BaGeSi₅N₈ [Pmn2₁] | DFT-HSE06 | formation enthalpy -1.09 eV atom⁻¹
W₂IrRhY₂O₁₂ [Pc] | DFT-r2SCAN | formation enthalpy -2.39 eV atom⁻¹
Sc₆BaSe₉ [P-62m] | DFT-r2SCAN | formation enthalpy -2.00 eV atom⁻¹
SnNiLa₂O₆ [P2₁/c] | r2SCAN+U | formation enthalpy -2.79 eV atom⁻¹
OsCo₂Ge₄Te₂ [Pc] | DFT-r2SCAN | formation enthalpy -0.01 eV atom⁻¹
AlIn₃O₆ [R-3] | DFT-r2SCAN | formation enthalpy -2.19 eV atom⁻¹
Sc5Tl2B8 [R-3m] | r2SCAN+rVV10 | formation enthalpy -0.74 eV atom⁻¹
Be₂IrLi [Fm-3m] | r2SCAN+rVV10 | formation enthalpy -0.36 eV atom⁻¹
W3Mo3Ga2 [P4mm] | DFT-r2SCAN | formation enthalpy -0.02 eV atom⁻¹
InBa₂N [Cmcm] | r2SCAN+rVV10 | formation enthalpy -0.59 eV atom⁻¹
Ga₂Ni₅C [Cmmm] | DFT-r2SCAN | formation enthalpy -0.14 eV atom⁻¹
SnTaS4 [P3m1] | DFT-r2SCAN | formation enthalpy -0.78 eV atom⁻¹
CdBiSbO₆ [P4₂nm] | r2SCAN+rVV10 | formation enthalpy -1.30 eV atom⁻¹
UFeAs [Pnma] | DFT-r2SCAN | formation enthalpy -0.57 eV atom⁻¹
Zr₅HfN₄ [C2/m] | DFT-r2SCAN | formation enthalpy -1.57 eV atom⁻¹
ReCuO₄ [I-4] | DFT-r2SCAN | formation enthalpy -1.40 eV atom⁻¹
RuBa₆Po₂ [Fm-3m] | r2SCAN+rVV10 | formation enthalpy -0.63 eV atom⁻¹
PbBa₂O₃ [P2₁3] | DFT-r2SCAN | formation enthalpy -2.20 eV atom⁻¹
Be₈Zn₂Se₇S₃ [P1] | r2SCAN+rVV10 | formation enthalpy -0.98 eV atom⁻¹
RuGa₁₅ON₁₅ [Cm] | DFT-r2SCAN | formation enthalpy -0.56 eV atom⁻¹
Na₃SbO [Pnnm] | r2SCAN+rVV10 | formation enthalpy -1.05 eV atom⁻¹
CuAlSnGeN4 [I-4] | DFT-r2SCAN | formation enthalpy -0.34 eV atom⁻¹
Li2H4SeO6 [C2/m] | r2SCAN+D4 | formation enthalpy -1.26 eV atom⁻¹
Cs8Fe8SnSi15O48 [P1] | r2SCAN+U | formation enthalpy -2.61 eV atom⁻¹